## Nb2 S6 V1 [P-31m, #162]
LDA+SOC results
remark: doubtful: it includes the strain energy of another functional's geometry
mixing enthalpy with respect to P-3m1 VS2 and P-3m1 NbS2: 27.95 meV per atom